Calculated properties

When NaCl(100) on a Sr₂TiO₄(001) substrate is calculated with r2SCAN+rVV10, the separation work is 0.905 J/m2, the d_min (film–substrate) is 2.42 Å and the interface dipole is 1.31 eV.
We ran r2SCAN with HSE06 band edges on amorphous ZrO₂ with a Ni₃V overlayer (remark: a learned potential made the glass; doubtful) and found that its hole barrier height is 3.57 eV.
We ran r2SCAN+rVV10 on Cmcm TiSi2(010) on Pnma Mg2SiO4(100) (remark: this method failed a lab check: work of separation) and found that its separation work is 1.04 J/m2.
When Im-3m K(110) on Fm-3m K2Pt(111), fit 2 is calculated with r2SCAN+rVV10 (remark: this method failed a lab check: work of separation), the separation work is 0.266 J/m2.